Computed values

According to r²SCAN, with independent particles, W4FeB4 (Immm, orthorhombic) has an Im(ñ) of the film at 193 nm of 2.51, a film RI at 193 nm of 2.22 and a thickness for OD 3 at 193 nm of 41 nm. At the r2SCAN level, Lu5Y5Pt8Cu2Sn2Sb8 (I-4, tetragonal) shows a volumetric mass density of 10.13 g/cm^3, a formation energy ΔEcp relative to the most competing phases of 19 meV/atom and a cohesive energy per atom of 5.28 eV per atom. At the r²SCAN+U level, GaVO4 (gallium vanadate) (P3_121, trigonal) shows a B0 of 16 GPa. According to r2SCAN, the ordered MnGe0.5Si0.5(210) surface (P2_1, monoclinic) has a specific surface energy of 1.38 J/m^2.